{"compound": "Li3BN2", "space_group": "I4/mmm", "method": "r2SCAN+rVV10", "density [g/cm³]": 1.73, "cohesive energy [eV/atom]": 4.35, "measured": "Li3BN2 (α, tetragonal, P42212): density 1.75 g/cm³ (experimental density)"}
{"compound": "Al2MgTe4", "space_group": "I-4", "method": "r2SCAN+rVV10", "density [g/cm³]": 4.34, "cohesive energy [eV/atom]": 3.45}
{"compound": "CoO2", "space_group": "I4/m", "method": "r2SCAN meta-GGA", "density [g/cm³]": 4.86, "cohesive energy [eV/atom]": 4.56}
{"compound": "Cs3Sb", "space_group": "P63/mmc", "method": "r2SCAN+rVV10", "density [g/cm³]": 4.01, "energy above competing phases [meV/atom]": 29, "cohesive energy [eV/atom]": 1.83, "measured": "Cs3Sb (cubic, Fm-3m): density 4.4 g/cm³"}
{"compound": "hcp Cd", "space_group": "P63/mmc", "method": "r2SCAN meta-GGA", "density [g/cm³]": 8.44, "energy above competing phases [meV/atom]": 0, "cohesive energy [eV/atom]": 1.07, "states at Fermi level [per eV per atom]": 0.23, "measured": "density 8.642 g/cm³ (hcp, 298 K, X-ray), cohesive energy 1.16 eV per atom (sublimation energy)"}
{"compound": "SnCo13La6", "space_group": "I4/mcm", "method": "r2SCAN meta-GGA", "density [g/cm³]": 7.50, "energy above competing phases [meV/atom]": 11, "cohesive energy [eV/atom]": 4.55, "states at Fermi level [per eV per atom]": 0.62}
{"compound": "Rb2AuRhCl6", "space_group": "Fm-3m", "method": "r2SCAN+rVV10", "density [g/cm³]": 4.60, "energy above competing phases [meV/atom]": 81, "cohesive energy [eV/atom]": 3.25}
{"compound": "rock-salt ScS", "space_group": "Fm-3m", "method": "r2SCAN meta-GGA", "density [g/cm³]": 3.62, "energy above competing phases [meV/atom]": 16, "cohesive energy [eV/atom]": 5.60, "states at Fermi level [per eV per atom]": 0.51, "measured": "density 3.66 g/cm³ (NaCl type, 298 K)"}
{"compound": "FeCsF4", "space_group": "P4/mmm", "method": "r2SCAN+U", "density [g/cm³]": 4.31, "energy above competing phases [meV/atom]": -22}
{"compound": "InNiCl3", "space_group": "Pnma", "method": "r2SCAN+U+rVV10", "density [g/cm³]": 4.08, "energy above competing phases [meV/atom]": 109}
{"compound": "TcRe3", "space_group": "P63/mmc", "method": "r2SCAN meta-GGA", "density [g/cm³]": 18.70, "energy above competing phases [meV/atom]": 3, "cohesive energy [eV/atom]": 7.22, "states at Fermi level [per eV per atom]": 0.78}
{"compound": "Lu2S3", "space_group": "Fddd", "method": "GGA-PBE", "density [g/cm³]": 6.07, "cohesive energy [eV/atom]": 5.54, "measured": "Lu2S3 (rhombohedral, R-3c): density 6.26 g/cm³ (298 K)"}
{"compound": "MnNiCa2O6", "space_group": "R3", "method": "r2SCAN+U", "density [g/cm³]": 4.24, "energy above competing phases [meV/atom]": 86}
{"compound": "Sr2CoTiO6", "space_group": "P4/mbm", "method": "r2SCAN meta-GGA", "density [g/cm³]": 5.52, "cohesive energy [eV/atom]": 5.69}
{"compound": "ScCuSrSe3", "space_group": "Cmcm", "method": "vdW-DF3-opt2", "density [g/cm³]": 5.39, "energy above competing phases [meV/atom]": -36}
{"compound": "K3CsTe", "space_group": "Pm-3m", "method": "r2SCAN+rVV10", "density [g/cm³]": 1.91, "energy above competing phases [meV/atom]": 188, "cohesive energy [eV/atom]": 1.78, "states at Fermi level [per eV per atom]": 0.30}
{"compound": "PdF4", "space_group": "Cmmm", "method": "r2SCAN+rVV10", "density [g/cm³]": 5.21, "energy above competing phases [meV/atom]": 96, "cohesive energy [eV/atom]": 2.89}
{"compound": "VMgO3", "space_group": "R-3", "method": "r2SCAN meta-GGA", "density [g/cm³]": 4.10, "energy above competing phases [meV/atom]": 24, "cohesive energy [eV/atom]": 5.77}
{"compound": "CoBa4O5", "space_group": "P4/nmm", "method": "r2SCAN+U", "density [g/cm³]": 6.04}
{"compound": "As", "space_group": "Pmmn", "method": "r2SCAN meta-GGA", "density [g/cm³]": 5.21, "energy above competing phases [meV/atom]": 55, "cohesive energy [eV/atom]": 2.82, "states at Fermi level [per eV per atom]": 0.12, "measured": "As (R-3m): cohesive energy 2.96 eV per atom (0 K); As (grey, R-3m): density 5.73 g/cm³ (293 K)"}
{"compound": "Zn4NiRbSb2", "space_group": "P4/mmm", "method": "r2SCAN+rVV10", "density [g/cm³]": 5.91, "energy above competing phases [meV/atom]": 181, "cohesive energy [eV/atom]": 2.38, "states at Fermi level [per eV per atom]": 0.51}
{"compound": "NaAlSiS4", "space_group": "I-4", "method": "GGA-PBE", "density [g/cm³]": 2.02, "cohesive energy [eV/atom]": 4.03}
{"compound": "Mo3VN4", "space_group": "P63mc", "method": "GGA-PBE", "density [g/cm³]": 8.39, "energy above competing phases [meV/atom]": 42, "cohesive energy [eV/atom]": 6.23, "states at Fermi level [per eV per atom]": 0.54}
{"compound": "Ni3Co3ReW", "space_group": "P-6m2", "method": "r2SCAN meta-GGA", "density [g/cm³]": 13.04, "energy above competing phases [meV/atom]": 132, "cohesive energy [eV/atom]": 5.37, "states at Fermi level [per eV per atom]": 1.01}